First-principles data

TiAg2Sb (space group P4/mmm) (on the lattice of TiCu2Sb) was studied in MS-B86bl, where its density of states within about 0.2 eV of the Fermi level equals 0.426 states/eV per atom and its mean Fermi velocity equals 4.728 10⁵ m/s.

Within optB88-vdW, Sn5Ge2Si3 (space group R3m) is found to have a density of states within about 0.2 eV of the Fermi level of 0.189 states/eV per atom.